Simulation summary

DFT (PBEsol) run on delafossite copper gallium oxide, uniaxial [0001] strain of +3.6%, laterally clamped finished: average nearest-neighbor distance = 1.932 Å, shortest O–neighbor distance in the first coordination shell = 1.905 Å, maximum first-shell O–neighbour separation r_max = 2.015 Å